Computed values

crystal, symmetry, case, theory, remark, surface formation energy [J/m²]
monoclinic Sb5Se5S2(100) surface, "C2/m, No. 12", 6.6 Å thin film, HSEsol, doubtful: it includes the strain energy of another functional's geometry, 0.34